Compound  Case  Method  Remark  Result
surface reaction SiH<sub>2</sub>OCH(CH<sub>2</sub>N(CH<sub>3</sub>)<sub>2</sub>)(CH<sub>3</sub>)(ads) → dmap(ads) + SiH<sub>2</sub>(ads) on Ni(111)  dmap: 1-dimethylamino-2-propoxide  optB88-vdW//rev-vdW-DF2  not checked against measurements  reaction energy (each species adsorbed separately) 0.12 eV
CH<sub>2</sub>OH* → HCHO* + H* on the Si-terminated CoSi<sub>2</sub>(111) surface  -  r2SCAN+rVV10//rev-vdW-DF2  not checked against measurements  reaction energy (each species adsorbed separately) -0.54 eV
the reaction CH3C(O)O* → CH2C(O)O* + H* on Ir(211)  -  rev-vdW-DF2  not checked against measurements  reaction energy (each species adsorbed separately) 0.27 eV
reaction RhO(Cp)* → Rh(Cp)* + O* on Rh(211)  -  optB88-vdW//rev-vdW-DF2  this method puts whole depositions too far uphill; a bond is so stretched that an adsorbate may be little more than its pieces  reaction energy (each species adsorbed separately) -0.06 eV
CHCHCHCO* + O* → CCHCHCO* + OH* step on the (0001) surface of Ru  -  optB88-vdW//rev-vdW-DF2  not checked against measurements  reaction energy (each species adsorbed separately) 0.36 eV
H-terminated Si(100)-(2×1), one H per dimer atom  etch step (*Si)2(*SiH)SiF + F2(g) → (*Si)2SiF2 + *SiHF (F2 breaking the Si-Si dimer bond), 1.18 nm² surface cell  rev-vdW-DF2//r2SCAN+rVV10  not checked against measurements  reaction energy (from the separated reactants to the product) -7.79 eV; reaction energy (from the separated reactants to the product, at the best site found) -7.84 eV
the reaction Ta(N(CH3)2)2(NH2)* → Ta(N(CH3)2)2(NH)* + H* on N-terminated ε-TaN(10-11)  -  r2SCAN+rVV10//rev-vdW-DF2  this method puts whole depositions too far uphill  reaction energy (each species adsorbed separately) -1.81 eV
surface reaction CH<sub>2</sub>CC_ads → CHCC_ads + H_ads on single-crystal Mo(110)  -  RPBE//rev-vdW-DF2  not checked against measurements  reaction energy (each species adsorbed separately) -0.24 eV
SiHCl<sub>3</sub>* → SiHCl<sub>2</sub>* + Cl* on the Si-terminated Mo<sub>3</sub>Si(110) surface  -  rev-vdW-DF2  not checked against measurements  reaction energy (each species adsorbed separately) -1.01 eV
amorphous HfO2 with 6.7 OH per nm²  reaction [C2H5O]* + Hf(OtBu)4 → OtBu* + [C2H5O]Hf(OtBu)3 (Hf(OtBu)4 = tetrakis(tert-butoxo)hafnium) at a full inhibitor layer of ethanol (bound by EtOH + OH* → C2H5O* + H2O; 5.9 per nm²), 1.19 nm² cell  r2SCAN+rVV10  not checked against measurements; in the adsorbed product the ligand only bridges to the surface; one patch of a glass that a learned potential made  reaction energy (from the separated reactants to the adsorbed products) 1.57 eV
SiF(ads) + H(ads) → HF(ads) + Si(ads) on Si-terminated NbSi<sub>2</sub>(10-12)  -  RPBE//rev-vdW-DF2  not checked against measurements  reaction energy (each species adsorbed separately) 1.60 eV
c-[CCCH<sub>2</sub>CH<sub>2</sub>CH(O)CH]* → CCH<sub>2</sub>CH<sub>2</sub>CH(O)CHC* on W(110)  -  r2SCAN+rVV10//rev-vdW-DF2  not checked against measurements  reaction energy (each species adsorbed separately) -0.47 eV
amorphous Al<sub>2</sub>O<sub>3</sub> with 7.2×10¹⁴ OH/cm²  reaction WF6 → WF5* + F* at a full inhibitor layer of acetic acid (bound by AcOH + OH* → C2H3O2* + H2O; 5.4 per nm²), 1.11 nm² supercell  rev-vdW-DF2//r2SCAN+rVV10  not checked against measurements; one patch of a glass that a learned potential made; other bonds change too; the reference layer relaxed to a lower form; the slab has a lower form  reaction energy (from the separated reactants to the adsorbed products) 0.47 eV
methylated amorphous SiO2 (a model of SiOCH), with 2.8 Si-CH3 and 1.4 OH per nm²  reaction FC6H4NH2 → C6H5FN* + H* (by N-H scission, opening one of the surface's Si-O bonds), 1.45 nm² cell  HSE06-D3(BJ)//r2SCAN+rVV10  not checked against measurements; one patch of a glass that a learned potential made; the slab may have a lower form  reaction energy (from the separated reactants to the adsorbed products) -0.64 eV
reaction Sc(acac)3* + H* → Sc(acac)2* + Hacac* on Al/Sc-terminated Al3Sc(111)  Hacac: acetylacetone (enol), acac: acetylacetonate  r2SCAN+rVV10//rev-vdW-DF2  this method puts whole depositions too far uphill  reaction energy (each species adsorbed separately) 1.33 eV
elementary step CH<sub>3</sub>CH<sub>2</sub>CH<sub>2</sub>* → CH<sub>3</sub>CHCH<sub>2</sub>* + H* over the silicon-terminated (021) facet of C49-phase TiSi<sub>2</sub> (axis convention a < c < b)  -  optB88-vdW//rev-vdW-DF2  not checked against measurements  reaction energy (each species adsorbed separately) 0.39 eV
reaction SiClOC(CH3)(CHC(CH3)(O))* → SiOC(CH3)(CHC(CH3)(O))* + Cl* on Ni/Si-terminated NiSi(010) (axes b < a < c)  -  r2SCAN+rVV10//rev-vdW-DF2  not checked against measurements  reaction energy (each species adsorbed separately) 0.31 eV